Calculated properties

crystal  system  method  remark  lower bound on the uptake rate on Mo(110) relative to that on Si₃N₄ at 550 °C, as log10  upper bound of log_10(r_Mo(110)/r_Si₃N₄), r = uptake rate, at 550 °C
bare Mo(110) versus amorphous Si3N4 with 4.3 NH2 and 4.3 NH per nm²  initial uptake of MoCl5 after the inhibitor trimethoxy(phenyl)silane (100 Pa; a full layer wherever it stays), precursor at 10 Pa  transition-state theory on rev-vdW-DF2//r2SCAN+rVV10 (no better than guessing on published processes)  this method missed its lab check on sticking probabilities; first steps on ideal surfaces, not a film's selectivity; one patch of a glass that a learned potential made; the limits are for a further step that takes 1 s or no time; the slab has a lower form; this approach missed its lab check on selectivity; uptake on Mo(110) may be too high; uptake on Si3N4 may be too high  0.4  1.4